| Compound | Space group | Case | Functional | Remark | Result |
|---|---|---|---|---|---|
| tetragonal Cu3Pd12Ti | P4/mmm, No. 123 | - | r2SCAN | - | optical dielectric constant (real part, 633 nm) -13; ε2 at 633 nm 22 |
| MgPd4Au | Cmmm | - | r2SCAN | - | CIE 1976 lightness 82; a* 0.00; b* (CIELAB color) 5; C* (CIELAB color) 5 |
| tetragonal HfPtMnO6 | P4_2nm, No. 102 | - | r2SCAN+U | - | Hf quadrupolar coupling magnitude 1015 MHz; position of the highest-frequency peak in the hafnium NQR spectrum 199 MHz |
| orthorhombic ordered MoAs0.5P0.5 | Imm2, No. 44 | - | r2SCAN | metallic, and in good metals electrons carry most of the heat | electronic thermal conductivity LσT at 300 K (Wiedemann–Franz) 21 W/mK; Pugh's ratio B/G 2.01; longitudinal wave velocity 6.61 km s⁻¹; transverse speed of sound 3.62 km s⁻¹; Debye sound velocity vD 4.03 km s⁻¹; T_Debye 483 K; κL,min 1.2 W/mK |
| monoclinic SrGeP2 | C2/c, No. 15 | - | r2SCAN shifted to the HSE06 gap | - | long-wavelength limit of the optical refractive index n∞ 2.95; ε_inf 8.69; RI at 589 nm 3.45; static electronic birefringence 0.081; Δn at 589 nm 0.201; direct-transition absorption onset at α = 1 × 10⁴ cm⁻¹ 2.01 eV |
| La3PuO6 | R-3 | - | r2SCAN+U | - | absolute local spin moment on Pu including SOC 4.23 μ_B; net spin magnetisation including spin-orbit coupling 4.86 μB per formula unit |
| ScNbPd6 | P4/mmm | - | r2SCAN | - | atomic volume 15 A^3/atom |
| trigonal Pd3ScY2 | P-3m1, No. 164 | - | r2SCAN | - | D(EF) 0.60 per eV per atom |
| Sr4Bi2Sb | I-42d | - | r2SCAN+rVV10 | - | DOS at the Fermi level (SOC included) 0.44 per eV per atom |
| orthorhombic GaPdY2 | Amm2, No. 38 | - | r2SCAN | - | occupation n_4p per Ga atom 2.5; barycentre of the filled part of the Ga 4p band referenced to the Fermi energy -1.80 eV |
| Y3Ni2 | Cmmm | - | r2SCAN | - | magnetic moment at the Ni site 0.05 μ_B |
| Mg3PtIn3 | P63/mmc | - | r2SCAN | - | unscreened Drude plasma frequency ħω_p 5.75 eV; minimum unscreened ħω_p over polarizations 5.29 eV; lowest plasmon frequency 11.97 eV; −ε′/ε″ (633 nm) 0.61; total solar absorptance of an opaque surface 25 %; luminous transmittance of a 10 nm thick film 15 % |
| orthorhombic V2Mn2CsO7Cl | Pma2, No. 28 | - | r2SCAN+U | - | energy above hull (E_hull) 3 meV per atom; density 3.72 g/cm^3 |
| ErVF6 | Fm-3m | - | r2SCAN+U shifted to the HSE06 gap | 4f levels left out | long-wavelength limit of the optical refractive index n∞ 1.42; ε_inf 2.01; RI at 589 nm 1.43; reciprocal dispersive power 65; direct-transition absorption onset at α = 1 × 10⁴ cm⁻¹ 3.77 eV; calculated absorption threshold measured from the band-gap energy 0.24 eV |
| triclinic Co2V3WP6O24 | P1, No. 1 | - | r2SCAN+U | - | calculated direct band gap 1.39 eV; calculated band gap with SOC 1.16 eV |
| hexagonal InFe3Ge2 | P6/mmm, No. 191 | - | r2SCAN | - | maximum sphere-projected spin moment 2.34 μ_B |
| tetragonal BiAgSr2 | P4/mmm, No. 123 | - | r2SCAN+rVV10 | - | ε2^inter(3 eV) 7.5; ε2^inter(5 eV) 5.0 |
| cubic Co2CdSe4 | Fd-3m, No. 227 | - | r2SCAN | - | energy above hull (E_hull) 52 meV per atom; E_coh 3.36 eV/atom; density 6.50 g/cm^3 |
| tetragonal Zn2Ni4Y | I4/mmm, No. 139 | - | r2SCAN | - | average net Bader charge per Y atom 1.66 e; average net Bader charge per Ni atom -0.45 e; average net Bader charge per Zn atom 0.07 e |
| AgInP2O7 | P21/c | - | r2SCAN | - | occupation n_4d per Ag atom 9.9; normalized first moment of the occupied Ag 4d projected density of states about the VBM -0.85 eV; occupation n_5s per In atom 0.5; normalized first moment of the occupied In 5s projected density of states about the VBM -7.27 eV; occupation n_5p per In atom 0.8; normalized first moment of the occupied In 5p projected density of states about the VBM -5.55 eV |
| Cu6GaSn | P-6m2 | - | r2SCAN | - | optical dielectric constant (real part, 633 nm) -3.0; ε2 at 633 nm 5.9 |
| cubic ordered Zn4As2.5P0.5 | F-43m, No. 216 | - | r2SCAN | - | occupation n_3d per Zn atom 10; barycentre of the filled part of the Zn 3d band referenced to the Fermi energy -7.21 eV; occupation n_4s per As atom 1.8; barycentre of the filled part of the As 4s band referenced to the Fermi energy -10.91 eV; occupation n_4p per As atom 4.5; barycentre of the filled part of the As 4p band referenced to the Fermi energy -2.79 eV |
| Li4AlRuO6 | C2 | - | r2SCAN | - | dNN(Al–O) 1.91 angstrom; dNN(Ru–O) 1.95 angstrom; dNN(Li–O) 2.02 angstrom |
| CoTiNbO6 | P42nm | - | r2SCAN | - | r2SCAN gap without SOC 0.82 eV |
| hexagonal AuY6Sb2 | P-62m, No. 189 | - | r2SCAN+rVV10 | - | plasma energy 2.18 eV; vF,rms 2.84 ×10⁵ m/s; figure of merit ρ0λ 32.4 ×10⁻¹⁶ Ω m²; lowest plasma frequency ωp 1.36 eV; maximum plasma frequency 3.25 eV; ρ × λ (best axis) 15.1 ×10⁻¹⁶ Ω m² |
| Cu10Sn3 | P63/m | - | r2SCAN | - | optical dielectric constant (real part, 633 nm) -16; ε2 at 633 nm 21 |
| tetragonal SnAuV2 | I4/mmm, No. 139 | - | r2SCAN | - | ε2^inter(3 eV) 18; ε2^inter(5 eV) 11 |
| monoclinic Ni2AgRb3F9 | C2/m, No. 12 | - | r2SCAN+U | - | average atomic basin volume of rubidium from Bader analysis 22.3 Å^3; average atomic basin volume of silver from Bader analysis 14.6 Å^3; average atomic basin volume of nickel from Bader analysis 8.6 Å^3; average atomic basin volume of fluorine from Bader analysis 13.2 Å^3 |
| monoclinic RuAgSbO6 | C2/c, No. 15 | - | r2SCAN | - | occupation n_5p per Sb atom 1.0; barycentre of the filled part of the Sb 5p band referenced to the Fermi energy -5.45 eV; occupation n_2p per O atom 4.9; barycentre of the filled part of the O 2p band referenced to the Fermi energy -3.47 eV |
| trigonal BiYO2S | P3m1, No. 156 | - | r2SCAN shifted to the HSE06 gap | - | long-wavelength limit of the optical refractive index n∞ 2.54; ε_inf 6.44; RI at 589 nm 2.68; static electronic birefringence 0.065; Δn at 589 nm 0.076; reciprocal dispersive power 14 |
| triclinic C26H24Cl2CoN4O8 | P-1, No. 2 | - | r2SCAN+rVV10 | - | magnetic moment at the Co site 2.60 μ_B |
| RbSb(CO3)2 | C2/c | 121Sb Mössbauer spectrum | r2SCAN | - | Sb isomer shift δ (vs. InSb) -7.71 mm/s; Sb Mössbauer quadrupole coupling constant e²qQ 12.98 mm/s; EFG Vzz (Sb) -29.6 ×10²¹ V/m²; asymmetry parameter of the electric field gradient at Sb 0.51 |